Computed values

r2SCAN predicts that sternbergite (Fe2AgS3) has a site magnetic moment (max.) of 3.21 μ_B, a saturation magnetisation μ_0M_s of 0.00 T and a FM stabilisation energy against the most favourable competing order of -400 meV per magnetic atom. r2SCAN gives PaReCo (space group Imma) a site magnetic moment (max.) of 1.28 μ_B, a saturation magnetisation μ_0M_s of 0.00 T, an absolute spin polarisation at the Fermi level of 0.00 % and a FM stabilisation energy against the most favourable competing order of -28 meV per magnetic atom. r2SCAN gives AgMn4O8 (space group P2/m) a site magnetic moment (max.) of 3.12 μ_B, a saturation magnetisation μ_0M_s of 0.09 T and a FM stabilisation energy against the most favourable competing order of -32 meV per magnetic atom. r2SCAN gives GdRuZnB6 (space group Pbam) (remark: the magnetic order is undecided) a site magnetic moment (max.) of 6.93 μ_B, a saturation magnetisation μ_0M_s of 0.00 T and a FM stabilisation energy against the most favourable competing order of 0.0 meV per magnetic atom.